{"formula": "Eu4Bi3", "sg": "I-43d", "xc": "r2SCAN+rVV10", "cell volume per atom [Å^3/atom]": 34}
{"formula": "Fe6Co7", "sg": "R-3m", "xc": "PBE", "maximum local magnetic moment [μB]": 2.86, "Js [T]": 2.12, "abs(P(EF)) [%]": 74, "energetic preference for ferromagnetism over the lowest-lying alternative ordering [meV per magnetic atom]": 78}